Q: What does PBEsol give for orthorhombic Co₂NiPt₂CuAl₆ (Pmm2, No. 25)?
A: The mean distance from Pt to its 8 nearest neighbours is 2.589 Å.

Task: estimate the PBEsol result for orthorhombic Co₂Ni₂PtCuAl₆ (Pmm2, No. 25).
Answer: mean distance from Pt to its 8 nearest neighbours 2.560 Å